{"compound": "iron nickel silicide (FeNiSi)", "space_group": "P6̄2m", "method": "r2SCAN+SOC", "local orbital moment on Fe for spin quantisation along the c axis [μB]": 0.048, "orbital moment per Fe atom (M ∥ a) [μB]": 0.051}
{"compound": "NiRuRh₆ intermetallic", "space_group": "P4/mmm", "method": "r2SCAN+SOC", "orbital moment per Ru atom (M ∥ a) [μB]": 0.008, "local orbital moment on Ni for spin quantisation along the c axis [μB]": 0.070, "local orbital moment on Ru for spin quantisation along the c axis [μB]": 0.005}
{"compound": "ZrCo₄Zn₈ intermetallic", "space_group": "I4/mmm", "method": "r2SCAN+SOC", "local orbital moment on Zr for spin quantisation along the c axis [μB]": 0.004, "orbital moment per Zr atom (M ∥ a) [μB]": -0.009}
{"compound": "MnPt₅Au₂ intermetallic", "space_group": "I4/mmm", "method": "r2SCAN+SOC", "local orbital moment on Mn for spin quantisation along the c axis [μB]": 0.029, "local orbital moment on Au for spin quantisation along the c axis [μB]": 0.007, "orbital moment per Mn atom (M ∥ a) [μB]": 0.031, "orbital moment per Au atom (M ∥ a) [μB]": 0.009}
{"compound": "LaCo3B2", "space_group": "P6/mmm", "method": "r2SCAN+SOC", "local orbital moment on Co for spin quantisation along the c axis [μB]": 0.024}
{"compound": "yttrium ruthenium germanide (Y₂Ru₃Ge)", "space_group": "R3̄m", "method": "r2SCAN+SOC", "local orbital moment on Y for spin quantisation along the c axis [μB]": -0.008, "local orbital moment on Ru for spin quantisation along the c axis [μB]": 0.062, "orbital moment per Y atom (M ∥ a) [μB]": -0.009, "orbital moment per Ru atom (M ∥ a) [μB]": 0.055}
{"compound": "Mn3PSe8", "space_group": "R-3m", "method": "r2SCAN+SOC", "local orbital moment on Mn for spin quantisation along the c axis [μB]": 0.031, "orbital moment per Mn atom (M ∥ a) [μB]": 0.028}
{"compound": "Mn₂Au₅ intermetallic", "space_group": "C2/m", "method": "r2SCAN+SOC", "orbital contribution to the Mn magnetic moment with spins oriented along [−0.38 0 1] [μB]": -0.002, "orbital magnetic moment of manganese with spins along the b axis [μB]": 0.001}